Within DFT-PBE, the (112̄0) facet of NbTaC₂ [R3̄m] (7.9 Å thin film) is found to have a DOS near EF (about ±0.2 eV) of 0.488 states/eV per atom. A (100) film of WMoSi4 (about 8 Å thick ({001} on the underlying tetragonal axes), with Al for the outermost Si) was studied in DFT-PBEsol, where its DOS near EF (about ±0.2 eV) equals 0.767 states/eV per atom. The (112̄0) facet of dibarium nitride (Ba₂N) [R3̄m] (7.9 Å thin film) was studied in DFT (r2SCAN), where its DOS near EF (about ±0.2 eV) equals 0.457 states/eV per atom. Cu₂Ni [C2/m] was studied in DFT-PBE, where its DOS near EF (about ±0.2 eV) equals 0.582 states/eV per atom. SnZnAsSb [R3m] was studied in PBE+D3(BJ) (remark: doubtful), where its DOS near EF (about ±0.2 eV) equals 0.049 states/eV per atom. Within DFT-PBEsol, the (001) facet of CoRh [C2/m] (3.9 Å thin film) is found to have a DOS near EF (about ±0.2 eV) of 1.448 states/eV per atom, a spin polarization ratio near the Fermi energy of -27.75 % and a highest spin magnetic moment among all atomic sites of 1.954 Bohr magnetons. Within DFT-PBEsol, a two-dimensional (2D) nanosheet of 1T-chromium ditelluride [P3̄m1] (1 layer thick) is found to have a DOS near EF (about ±0.2 eV) of 0.638 states/eV per atom, a spin polarization ratio near the Fermi energy of 67.88 % and a highest spin magnetic moment among all atomic sites of 2.597 Bohr magnetons. The (101̄0) facet of CuAl [R3̄m] (6.4 Å thin film) was studied in DFT (LDA), where its DOS near EF (about ±0.2 eV) equals 0.322 states/eV per atom. dimolybdenum carbide (Mo₂C) [P3̄m1] was studied in DFT-PBE, where its DOS near EF (about ±0.2 eV) equals 0.499 states/eV per atom and its mean magnitude of the group velocity on the Fermi surface equals 6.081 10⁵ m/s. The (100) facet of Al₅Co₂ [C2/m] (8.4 Å thin film) was studied in optB88-vdW, where its DOS near EF (about ±0.2 eV) equals 0.413 states/eV per atom. AlB2-type titanium diboride was studied in DFT-PBE, where its DOS near EF (about ±0.2 eV) equals 0.126 states/eV per atom. Within r²SCAN+rVV10, the (010) facet of ZrHfCo₄Si₄ [C2/m] (5.5 Å thin film) is found to have a DOS near EF (about ±0.2 eV) of 0.929 states/eV per atom. The (0001) facet of 4H-elemental silver [P6₃/mmc] (16.5 Å thin film) was studied in DFT (LDA), where its DOS near EF (about ±0.2 eV) equals 0.289 states/eV per atom. The (001) facet of fcc indium (7.0 Å thin film) was studied in DFT-PBEsol (remark: doubtful), where its DOS near EF (about ±0.2 eV) equals 0.380 states/eV per atom. The (010) facet of IrTiSi₂ [Pmc2₁] (9.3 Å thin film) was studied in r²SCAN+rVV10, where its DOS near EF (about ±0.2 eV) equals 0.618 states/eV per atom. Within DFT-PBE, the (0001) facet of Al₃Pt₂ [P3̄m1] (5.2 Å thin film) is found to have a DOS near EF (about ±0.2 eV) of 0.318 states/eV per atom. Within PW91, MoW [Cmmm] is found to have a DOS near EF (about ±0.2 eV) of 0.575 states/eV per atom. Within DFT (LDA), a two-dimensional (2D) nanosheet of 1T-titanium diselenide (2L) is found to have a DOS near EF (about ±0.2 eV) of 0.303 states/eV per atom. The (111) facet of FeCo₃ [Pm3̄m] (8.0 Å thin film) was studied in DFT-PBEsol, where its DOS near EF (about ±0.2 eV) equals 0.978 states/eV per atom, its spin polarization ratio near the Fermi energy equals -70.65 % and its highest spin magnetic moment among all atomic sites equals 2.732 Bohr magnetons. Within DFT (LDA), the (110) surface of WP2 [C2/m] (11.6 Å film) is found to have a DOS near EF (about ±0.2 eV) of 0.469 states/eV per atom. The (101̄0) facet of ZnMnSe₂ [P3̄m1] (6.5 Å thin film) was studied in DFT-PBEsol, where its DOS near EF (about ±0.2 eV) equals 0.340 states/eV per atom, its spin polarization ratio near the Fermi energy equals -24.52 % and its highest spin magnetic moment among all atomic sites equals 4.048 Bohr magnetons. The (11-20) surface of HfVN2 [P-6m2] (4.4 Å film) was studied in DFT-PBE, where its DOS near EF (about ±0.2 eV) equals 0.802 states/eV per atom. Within DFT-PBE, the (110) surface of Nb2Cr2CN [P4mm] (6.4 Å film) (remark: doubtful) is found to have a DOS near EF (about ±0.2 eV) of 0.601 states/eV per atom. Within BLYP, the (110) facet of AlZnSc₂ [Fm3̄m] (4.7 Å thin film) is found to have a DOS near EF (about ±0.2 eV) of 1.270 states/eV per atom.